DFT results

Crystal	Symmetry	Case	Method	Remark	Result
A15 Mo3Os	Pm-3n	-	PBEsol	-	density of states within about 0.4 eV of the Fermi level 0.965 states/eV per atom
BiTaN2S	P-6m2	Si_Bi defect, 1 out of 6	LDA	-	density of states within about 0.4 eV of the Fermi level 0.123 states/eV per atom
MAX-phase Mo2GaC	-	(0001) biaxial strain ε∥ = +1.2%, ordered-cell indexing	LDA	-	density of states within about 0.4 eV of the Fermi level 0.567 states/eV per atom
ordered Ta0.5Nb0.5WSe4	Pmm2	-	PBE+D3(BJ)	-	density of states within about 0.4 eV of the Fermi level 0.378 states/eV per atom
η2-AlCu	-	-	PBEsol	-	density of states within about 0.4 eV of the Fermi level 0.201 states/eV per atom
AuSn2In2	C2	Ag_Au defect (site 1 of 2), 1 out of 6	PBEsol	-	density of states within about 0.4 eV of the Fermi level 0.412 states/eV per atom
Ta2NbVN4	Cm	-	PBE	-	density of states within about 0.4 eV of the Fermi level 0.120 states/eV per atom
PtNiAl2	Pmn21	-	LDA	-	density of states within about 0.4 eV of the Fermi level 0.361 states/eV per atom
AgAl	R-3m	Ag_Al⁰ defect, simulation box of 32 atoms	LDA+SOC	-	density of states within about 0.4 eV of the Fermi level 0.339 states/eV per atom
Ga4Al2N5P	P3m1	Sn_Al defect (next to 4 N), 1 out of 8	LDA	-	density of states within about 0.4 eV of the Fermi level 0.092 states/eV per atom
GeSiCSn	P3m1	(0001) biaxial strain ε∥ = -3%, ordered-cell indexing	PBE	-	density of states within about 0.4 eV of the Fermi level 0.116 states/eV per atom
GeSb2Se2Te2	R-3m	Se_Te⁰ defect, simulation box of 28 atoms	r2SCAN	doubtful: the cells may differ in a second way, such as a distortion that only some of them made, so their differences needn't come from the stated change	density of states within about 0.4 eV of the Fermi level 0.272 states/eV per atom
ordered W0.5Mo0.5N	P3m1	(0001) biaxial strain, ε∥ = -1.6%	PBE	-	density of states within about 0.4 eV of the Fermi level 0.380 states/eV per atom
Si3C	P3m1	B_C defect, 1 out of 9	GFN1-xTB (tight binding)	-	density of states within about 0.4 eV of the Fermi level 0.119 states/eV per atom
TaV2N3	P-6m2	-	PBEsol	-	density of states within about 0.4 eV of the Fermi level 0.169 states/eV per atom
NbW3Te6S2	-	two-dimensional crystal	LDA	-	density of states within about 0.4 eV of the Fermi level 0.454 states/eV per atom
TaMoS4	P-6m2	Cl_S defect (next to 3 Mo), 1 out of 16	PBE+D3(BJ)	-	density of states within about 0.4 eV of the Fermi level 0.436 states/eV per atom
C15 ZrV2	Fd-3m	v_V⁰ defect, simulation box of 24 atoms	PBE	-	density of states within about 0.4 eV of the Fermi level 1.622 states/eV per atom
ordered TaW0.5Mo0.5S4	Pmm2	-	PBE	doubtful	density of states within about 0.4 eV of the Fermi level 0.410 states/eV per atom
Re4As6S3	R3m	rhenium-site vanadium (next to 3 As, 3 Re and 3 S), 1 out of 8	PBEsol	-	density of states within about 0.4 eV of the Fermi level 0.297 states/eV per atom
La2RuFeSi2	P-4m2	V_La⁰ defect, simulation box of 24 atoms	PBE	-	density of states within about 0.4 eV of the Fermi level 0.802 states/eV per atom
TiAl2	I41/amd	-	TPSS	-	density of states within about 0.4 eV of the Fermi level 0.446 states/eV per atom
Al2CoCu	P4/mmm	Mn_Al defect, 25% Mn doping	BLYP	-	density of states within about 0.4 eV of the Fermi level 0.465 states/eV per atom; spin polarisation near the Fermi level 2.97 %; net spin moment of the cell 4.844 μB; largest spin moment on one atom 3.264 μB
NbTaTi2O8	C2/m	-	LDA	doubtful	density of states within about 0.4 eV of the Fermi level 0.496 states/eV per atom